Calculated properties

* orthorhombic ordered Ta0.5Nb0.5N (Imm2, #44), (100) surface plane, 5.9 Å film: PBEsol average nearest-neighbor distance ⟨d_NN⟩ 2.097 Å, vertical distance between the film's topmost and bottommost nuclei 4.237 Å, min. internuclear distance 2.031 Å